Simulation summary

Compound; Space group; Theory; Shear modulus [GPa]; Young's modulus [GPa]
CoGeSc; Pnma, orthorhombic; DFT-r2SCAN; 77; 190